Q: What does r2SCAN give for Pd impurity in RuTi in No. 221 (rich limits from the elemental reference phases or the onset of spontaneous vacancy formation, neglecting secondary compound phases) (remark: this method missed its lab check; may not be converged with the cell's size; this route is in doubt)?
A: The activation energy for Ti-vacancy-mediated diffusion at equilibrium under Ru-rich conditions, referenced to the most stable site is 4.99 eV and the activation energy for Ti-vacancy-mediated diffusion at equilibrium under Ti-rich conditions, referenced to the most stable site is 9.84 eV.